Calculated properties

At the transition-state theory on optB88-vdW//r2SCAN+rVV10 level, the reaction N-H* + MoCl5 → N-MoCl4* + HCl at a full inhibitor layer of trichloro(propyl)silane (bound by Si(nPr)Cl3 + H* → SiC3H7Cl2* + HCl; 2.6 per nm²), less one molecule per cell, on amorphous Si$_{3}$N$_{4}$, surface groups: 4.3 NH$_{2}$/nm² + 4.3 NH/nm² (1.16 nm² slab cell, gas phase at 10 Pa) (remark: not checked against measurements; from a constrained structure, not a true saddle; its edge-sharing tetrahedra may be unusually reactive; one patch of a glass that a learned potential made; the separated products may be too high; the slab has a lower form; with estimated vibrations) shows a log10 of the net turnover frequency in s⁻¹ at 250 °C, neglecting competing reactions of -6.0, a log10 of the net turnover frequency in s⁻¹ at 400 °C, neglecting competing reactions of -5.1 and a log10 of the net turnover frequency in s⁻¹ at 550 °C, neglecting competing reactions of -4.6.
According to transition-state theory on optB88-vdW//r2SCAN+rVV10, the reaction O-H* + ZrCp(NMe2)3 → O-Zr(C5H5)(NMe2)2* + HNMe2 (with further changes of bonds; ZrCp(NMe2)3 = (cyclopentadienyl)tris(dimethylamido)zirconium) on non-crystalline SiO$_{2}$ with 4.1 surface OH groups per square nanometer (1.45 nm² slab cell, gas phase at 10 Pa) (remark: r2SCAN+rVV10 missed its lab check on sticking probabilities; an upper limit; no saddle was found; one patch of a glass that a learned potential made; other bonds change too; the slab has a lower form) has a log10 of the net turnover frequency in s⁻¹ at 150 °C, neglecting competing reactions of 4.2, a log10 of the net turnover frequency in s⁻¹ at 250 °C, neglecting competing reactions of 4.1, a log10 of the net turnover frequency in s⁻¹ at 350 °C, neglecting competing reactions of 4.1 and a log10 of the net turnover frequency in s⁻¹ at 450 °C, neglecting competing reactions of 4.1.
According to transition-state theory on optB88-vdW//r2SCAN+rVV10, the reaction MoOF4 → MoF4* + O* on Ru (0001), bare (1.01 nm² slab cell, gas phase at 10 Pa) (remark: r2SCAN+rVV10 missed its lab check on sticking probabilities; a lower path may exist; a structure isn't fully relaxed; an unconfirmed saddle; its electronic state is in doubt; the adsorbed molecule has a nearly broken bond; the product can fall back, so it assumes a further step that takes 1 s; with estimated vibrations) has a log10 of the net turnover frequency in s⁻¹ at 150 °C, neglecting competing reactions of -2.0, a log10 of the net turnover frequency in s⁻¹ at 250 °C, neglecting competing reactions of -1.5, a log10 of the net turnover frequency in s⁻¹ at 350 °C, neglecting competing reactions of -1.2 and a log10 of the net turnover frequency in s⁻¹ at 450 °C, neglecting competing reactions of -1.8.
According to transition-state theory on optB88-vdW//r2SCAN+rVV10, the reaction [O]* + HfCp(NMe2)3 → NMe2* + [O]Hf(C5H5)(NMe2)2 (HfCp(NMe2)3 = (cyclopentadienyl)tris(dimethylamido)hafnium) at a full inhibitor layer of butanoic acid (bound by nPrCOOH → C4H7O* + O* + ½ H2; 4.0 per nm²) on bare W(110) (1.48 nm² cell, gas at 10 Pa) (remark: not checked against measurements; from a constrained structure, not a true saddle; the final products' energy is unknown; with estimated vibrations) has a log10 of the net turnover frequency in s⁻¹ at 150 °C, neglecting competing reactions of -40.8, a log10 of the net turnover frequency in s⁻¹ at 250 °C, neglecting competing reactions of -34.2 and a log10 of the net turnover frequency in s⁻¹ at 350 °C, neglecting competing reactions of -29.9.